Calculated properties

Task: estimate the GFN1-xTB (tight binding) result for rhombohedral GaAl4As4Sb in R3m ((0001) biaxial strain, ε_∥ = -2.4%, ε_⊥ = 0).
Answer: E_strained − E_unstrained 12.83 meV per atom and mean biaxial stress (tension positive) -4.080 GPa

Q: What does LDA give for a sheet of ZrS2 (+1% uniaxial strain along a shortest lattice vector)?
A: The E_strained − E_unstrained is 0.706 meV per atom and the uniaxial membrane stress (negative in compression) is 0.767 N/m.

Task: estimate the MACE-MPA-0 (machine-learned potential) result for defect chalcopyrite CdIn2Se4 in I-4.
Answer: elastic stiffness coefficient c44 19.72 GPa, Voigt-Reuss-Hill Poisson ratio ν_VRH 0.283, longitudinal sound velocity v_l (polycrystalline) 2.944 km/s, transverse sound velocity v_t of the polycrystalline aggregate 1.618 km/s and Debye temperature from elastic wave velocities 171.7 K

Q: What does PBEsol give for rhombohedral Mg3Zn2S3Se2 in R3m?
A: The average electron effective mass is 0.16 m₀.

Q: What does PBEsol give for cubic MnSi in F-43m?
A: The magnetic moment is 1.19 Bohr magnetons per atom.
Experimentally, MnSi (B20, P213) has a saturation moment per atom of 0.2 μB (spontaneous moment per Mn; helimagnetic in zero field).

Q: What does PET-OMAD-S (machine-learned potential) give for tetragonal PbSiGe2 in P-4m2?
A: The wavenumber of the lowest-lying optical phonon at the Brillouin zone centre (negative if imaginary) is 50.03 cm^-1.

Task: estimate the PET-OMAD-S (machine-learned potential) result for PtPd3Ge2Si2 in Pm (at 6 GPa).
Answer: volume per atom 14.7 Å3/atom

Q: What does r2SCAN give for rhombohedral BaAl2ZrO6 in R32?
A: The calculated band-gap energy is 3.55 eV.

Task: estimate the r2SCAN+D3(BJ) result for rhombohedral Bi2S3 in R-3m (-0.75% biaxial strain parallel to (0001)).
Answer: E_strained − E_unstrained 1.066 meV per atom and mean biaxial stress (tension positive) -0.824 GPa

Task: estimate the PET-MAD-S 1.6 (machine-learned potential) result for orthorhombic Ag3Al4 in Amm2 (remark: without LO-TO splitting).
Answer: maximum zone-center phonon frequency (no LO-TO splitting) 334 cm^-1

Q: What does PBEsol give for an atomically thin sheet of Al2SeS?
A: The harmonic mean of the directional hole effective masses is 2.448 m₀ and the average two-dimensional elastic modulus E_2D is 76.43 N/m.

Q: What does LDA give for monoclinic RuNiGeSi in Pm?
A: The volume per atom is 12.9 Å3/atom.

Q: What does GLLB-SC give for GeSi5 in Imm2 (+2.4% shear strain between [100] and [001])?
A: The harmonic mean of the directional hole effective masses is 0.226 m₀.

Q: What does WC give for half-Heusler MgCuSb (+0.75% biaxial strain parallel to (001))?
A: The DOS within ~0.2 eV of E_F is 0.144 states/eV per atom.

Task: estimate the LDA result for rhombohedral GaB4N4P in R3m.
Answer: DOS within ~0.2 eV of E_F 0.051 states/eV per atom

Q: What does r2SCAN give for Ni2AuSn in Fm-3m?
A: The heat of formation is -0.06 eV atom⁻¹.

Q: What does PBEsol give for cubic GaP?
A: The compression modulus is 85 GPa.
Experimentally, it has a bulk modulus of 89 GPa (cubic).

Task: estimate the PET-OMat-S+D3(BJ) (machine-learned potential) result for hexagonal In3V3N8 in P-6.
Answer: elastic stiffness coefficient c11 95.05 GPa, elastic stiffness coefficient c12 131.4 GPa, elastic stiffness coefficient c13 76.37 GPa, elastic stiffness coefficient c33 223.4 GPa and elastic stiffness coefficient c44 16.14 GPa

Task: estimate the rigid-ion Morse (force field) result for tetragonal Ba3ZrTi2O9 in P4mm (uniaxial strain ∥ [001]: -0.5%).
Answer: volume per atom 13.5 Å3/atom

Q: What does PBEsol give for hexagonal Zr3Al3C5 in P63/mmc?
A: The volume per atom is 12.0 Å3/atom.

Q: What does PBEsol give for CsCl-type RhAl?
A: The volume per atom is 13.1 Å3/atom.

Task: estimate the AM05 result for tetragonal Pb2TiSnO6 in P4/mmm (remark: doubtful: it includes the strain energy of another functional's geometry).
Answer: heat of formation -1.81 eV atom⁻¹

Task: estimate the LDA result for rhombohedral AuInI4 in R-3m (remark: doubtful: it includes the strain energy of another functional's geometry).
Answer: heat of formation -0.61 eV atom⁻¹

Q: What does PBE give for orthorhombic LiNbSO in Pmm2?
A: The DOS within ~0.4 eV of E_F is 0.353 states/eV per atom.